hybrid DFT (HSE06) gives interstitial N inside the layer in free-standing monolayer MoSi2N4 (remark: the same atoms are lower as another defect; such sites, shapes and spins missed their lab check) a N_↑ − N_↓ (q = +1) of 0.0 μB, a N_↑ − N_↓ (q = 0) of 1 μB and a N_↑ − N_↓ (q = -1) of 0.0 μB.

hybrid DFT (HSE06) predicts that Mg_Ga with added H near the a-Al₂O₃/a-InGaZnO₄ interface (depth in a-InGaZnO₄ = 2.3 Å, relative to interface 1) (remark: one site in one model) has a total spin magnetization in charge state 0 of 0.00 μB.

hybrid DFT (HSE06) gives an As dangling bond (backed by one As, one Ga and one In) with added H near the interface of Al2O3 on As-terminated In0.5Ga0.5As(001) (bottom As-terminated (001) In₀.₅Ga₀.₅As/Al₂O₃ interface #2, site 1.3 Å into In₀.₅Ga₀.₅As) (remark: one site in one model) a total spin magnetization in charge state 0 of 0.00 μB.

hybrid DFT (HSE06) gives an O vacancy complexed with added fluorine near the interface of a Si₄O₅N₂ film with its Si(001) substrate (depth in a-Si₄O₅N₂ = 0.3 Å, relative to interface 1) (remark: one site in one model) a total spin magnetization in charge state 0 of 1 μB, a nearest-neighbor distance of the F atom, to Si, charge state 0 of 1.577 angstrom, an IAO-based partial atomic charge on F at total charge 0 of -0.54 e and a Hirshfeld spin moment of the Si atom carrying the most spin, charge state 0 of 0.55 μB.

hybrid DFT (HSE06) gives an adatom of Ni on free-standing monolayer 2H-WSe2 (remark: such sites, shapes and spins missed their lab check) a N_↑ − N_↓ (q = +1) of 1 μB, a nearest-neighbour Ni–Se distance in charge state +1 of 2.34 angstrom, a h_Ni above the outer atomic plane (q = +1) of 1.25 angstrom, a Bader charge on Ni (q = +1) of 0.52 e, a N_↑ − N_↓ (q = 0) of 0.0 μB and a nearest-neighbour Ni–Se distance in charge state 0 of 2.22 angstrom.

hybrid DFT (HSE06) gives an O vacancy with added F near the interface of amorphous Al2O3 on amorphous In3GaZn2O8 (1.3 Å into the amorphous Al2O3 from interface 1) (remark: one site in one model) a total spin magnetization in charge state +1 of 0.00 μB, a nearest-neighbor distance of the F atom, to Al, charge state +1 of 1.78 angstrom and an IAO-based partial atomic charge on F at total charge +1 of -0.48 e.

hybrid DFT (HSE06) predicts that interstitial H near the interface of amorphous SiO₂ on amorphous InGaZnO₄ (model 2) (site in a-SiO₂ at 0.9 Å from interface no. 2, bound to 1 O in the +1 state and to 1 Zn in the -1 state) (remark: one site in one model) has a total spin magnetization in charge state 0 of 1 μB, a nearest-neighbor distance of the H atom, to Zn, charge state 0 of 1.856 angstrom, an IAO-based partial atomic charge on H at total charge 0 of -0.04 e and a Hirshfeld spin moment of the H atom carrying the most spin, charge state 0 of 0.52 μB.

hybrid DFT (HSE06) predicts that H_i near the interface of nitrided SiO₂ with polar-face 4H-SiC (1.5 Å into the amorphous SiO2 from interface 1, the Si face, (0001), of 4H-SiC against nitrided SiO2, bonded to 1 C at charge +2, bonded to 1 C at charge -1) (remark: one site in one model) has a total spin magnetization in charge state +2 of 1 μB, a nearest-neighbor distance of the H atom, to C, charge state +2 of 1.086 angstrom, an IAO-based partial atomic charge on H at total charge +2 of 0.21 e and a Hirshfeld spin moment of the C atom carrying the most spin, charge state +2 of 0.68 μB.